DFT results

Compound	Symmetry	Method	Remark	Result
Sr3OSe2	P-3m1, no. 164	MS2	doubtful: it includes the strain energy of another functional's geometry	heat of formation -2.28 eV per atom
Fr2PdH6	Fm-3m, no. 225	optB86b-vdW	-	incompressibility 14 GPa